When the (10-10) surface of Nb2CN in R-3m (4.5 Å film) is calculated with r2SCAN meta-GGA, the density of states within about 0.2 eV of the Fermi level is 0.589 states/eV per atom.
We ran SevenNet-0 (machine-learned potential) on the (110) surface of AgAlCdSc in F-43m (4.7 Å slab) and found that its surface energy is 0.93 J/m2.